Calculated properties

Q: What does B2GP-PLYP-D3(BJ)//ωB97X-D3(BJ) give for the gas-phase dissociative ionization e⁻ + RhCp(CO)(NMe3) → Rh(CO)(NMe3)⁺ + Cp + 2 e⁻ (remark: not checked against measurements; a ground state's spin is unsure)?
A: The thermochemical threshold energy at 0 K is 10.01 eV.

Task: estimate the r²SCAN ΔSCF on r²SCAN+rVV10 geometries result for a surface Ti atom (bonded to 5 N, and to C of the adsorbate; 0.1 Å below the adsorbate-free surface's top heavy atom; one of 2 alike) beside the adsorbed product of the step RuCp2 → Ru(C5H5)* + C5H5* on pristine TiN(100) (surface concentration Γ = 0.86 nm⁻²) (remark: its lab check passed, but had no case like this; the product may have lower forms).
Answer: core-level Ti 2p3/2 binding-energy shift (relative to the substrate's own line) 0.20 eV, initial-state part of the Ti 2p3/2 shift (relative to the substrate's own line) 0.27 eV and final-state (screening) part of the Ti 2p3/2 shift (relative to the substrate's own line) -0.07 eV

Q: What does DFT (PBEsol) give for the band of the bend of OH bonded to two Al (the 2nd highest in wavenumber of 3 such; one mode per cell) at the reacting site before the step O-H* + Hf(MeCp)2Me(OMe) → O-Hf(MeCp)2(OMe)* + CH4 on hydroxylated α-Al2O3(0001), with 15.3 bridging OH per nm² (1.4 nm² cell) (remark: such values missed their lab check in r2SCAN+rVV10; less sure, as it couples to atoms that were held)?
A: The harmonic wavenumber is 779 cm-1.

Task: estimate the r2SCAN meta-GGA result for a Zn atom (neighbours O at 1.93, 1.94, 1.97 and 2.11 Å; nearest metal Ga at 3.08 Å; 2.49 Å from the defect) at interstitial H (charge +1; as a hydroxyl; nearest metals Zn at 2.5 Å, Zn at 2.5 Å, In at 2.7 Å, Ga at 3.0 Å and Ga at 3.0 Å) in amorphous InGaZnO4 cooled from the melt at 270 K/ps (remark: not checked against measurements; a learned potential made the glass; without the cell's charged background, about 0.2 eV higher per unit of positive charge; with the core hole its sign may differ).
Answer: initial-state Zn 1s binding-energy shift (relative to its element's mean in the defect-free film) 0.34 eV and initial-state Zn 1s binding-energy shift (relative to the same atom without the defect) 0.62 eV

Q: What does HSE06 hybrid DFT give for a substitutional rhenium impurity at the zinc site (Re_Zn) in TeZn?
A: The highest stable charge is 1 e and the lowest stable charge is -2 e.

Q: What does HSE06 on r²SCAN geometries give for an O atom (bonded to 3 In and 1 Ga; 2.97 Å from the defect) at interstitial H (charge -1; as a hydroxyl; nearest metals Zn at 2.4 Å, In at 2.5 Å, Zn at 2.7 Å, Zn at 2.7 Å and In at 2.9 Å) in amorphous In-Ga-Zn-O (In:Ga:Zn = 2:1:2) (remark: such values missed their lab check; a learned potential made the glass; metals trap two of the electrons, and in HSE06 such forms are almost never as stable as charge +1; includes a lasting rearrangement of the glass)?
A: The quadrupole coupling C_Q of ¹⁷O is 3.47 MHz.

Task: estimate the r²SCAN+rVV10 result for gallium- and lanthanum-codoped wurtzite AlN, with 8.33% and 8.33% of cation sites occupied, respectively (unstressed single-domain crystal, disorder represented by a single Al40Ga4La4N48 quasirandom cell) (remark: this method missed its lab check).
Answer: piezoelectric constant d33 6.2 pm/V, piezoelectric constant d31 -2.6 pm/V, piezoelectric constant d15 -5.3 pm/V and piezoelectric constant d33,f of a clamped film (along c) 4.49 pm/V

Task: estimate the PBE0-D3(BJ)//ωB97X-D3(BJ) result for the gas-phase dissociative ionization e⁻ + SiCl2(NCMe) → SiCl(NCMe)⁺ + Cl + 2 e⁻ (NCMe: acetonitrile) (remark: not checked against measurements).
Answer: thermochemical threshold energy at 0 K 10.19 eV

Task: estimate the RPBE//r²SCAN+rVV10 result for the etch step *MoF4 + *F → MoF5(g) (the Mo is an adatom, and takes F from the terrace) on Mo(110) whose terrace holds 3.6 F atoms per nm² (1.12 nm² supercell) (remark: not checked against measurements; the open-shell product is less sure).
Answer: reaction energy (to the separated products) 3.30 eV and desorption energy of the gaseous product 2.76 eV

Q: What does r²SCAN+rVV10 give for the etch step (*Si)(*SiH)SiF2 + HF(g) → (*Si)SiF3 + *SiH2 (HF breaking the Si-Si chain bond; once the site has reacted with 1 HF) on Si(110), with one H on each top Si atom (1.25 nm² cell)?
A: The Si-F distance at the transition state (a bond that the reaction forms) is 1.91 Å, the Si-H distance at the transition state (a bond that the reaction forms) is 1.83 Å, the F-H distance at the transition state (a bond that the reaction breaks) is 1.14 Å, the Si-Si distance at the transition state (a bond that the reaction breaks) is 2.68 Å and the lower bound on the transition state's imaginary frequency is 850 cm-1.

Q: What does r²SCAN+rVV10//rev-vdW-DF2 give for the reaction TiBr4* + SiH3* → TiBr3* + SiH3Br* on Si-terminated C49-TiSi2(021) (axes a < c < b) (remark: the same calculation in rev-vdW-DF2 missed its lab check; the barrier may be too low, as DFT didn't follow the whole path; a lower minimum lies just before the saddle; DFT didn't follow the whole path)?
A: The activation barrier from the separately adsorbed reactants is 0.82 eV.

Q: What does PBE0-D3(BJ)//ωB97X-D3(BJ) give for O⁻ formation from gaseous RhO(OH)2 by electron-induced ion-pair dissociation, leaving Rh(OH)2⁺ (remark: not checked against measurements; a ground state's spin is unsure)?
A: The thermochemical threshold energy at 0 K is 11.56 eV.

Task: estimate the B3LYP-D4/C-PCM result for the aqueous cleavage of the Si-F bond of Si(OH)3-F by water (helped by NH4⁺) (associative pathway, 3 additional explicit waters, etchant concentration 1 mol/L) (remark: this method missed its lab check).
Answer: Gibbs energy rise at 25 °C (between the two points that set ωB97M-V's barrier) 70.2 kJ/mol

Q: What does transition-state theory on r²SCAN+rVV10 give for the etch step (*O)2Si(CH3)2 + HF(g) + H2O(g) → (*O)2SiF(CH3) + CH4(g) + H2O(g) (HF replacing CH3, with H2O as the proton's relay) on amorphous SiO2 with 4.1 Si-CH3 per nm² (at the Si that starts bonded to O at 1.64, O at 1.65, C at 1.84 and C at 1.85 Å, whose 1.85 Å bond breaks, 1.45 nm² cell) (remark: this method missed its lab check on barriers; may include the release of crowding strain; one patch of a glass that a learned potential made; one site of one small amorphous model)?
A: The log10 of the rate constant of crossing the barrier in s⁻¹ (from the adsorbed state, 25 °C) is -21.2, the log10 of the rate constant of crossing the barrier in s⁻¹ (from the adsorbed state, 250 °C) is -7.7 and the log10 of the rate constant of crossing the barrier in s⁻¹ (from the adsorbed state, 600 °C) is -0.5.

Task: estimate the r²SCAN+rVV10//rev-vdW-DF2 result for the reaction Ir(C2H4)* → Ir* + C2H4* on Ir(111) precovered with 3.9 I per nm² (1.03 nm² cell) (remark: the same calculation in rev-vdW-DF2 missed its lab check on clean surfaces' barriers; the clean surface was searched harder than the layer; DFT didn't follow the whole path).
Answer: energy of the transition state less that on the clean surface, both relative to the gas 0.29 eV

Q: What does scalar-relativistic Hartree-Fock give for the N–Ba pair (neutral atoms, isolated) (lowest-lying state found, unrestricted orbitals) (remark: unlike r2SCAN's)?
A: The net number of unpaired spins (0.25 Å apart) is 1.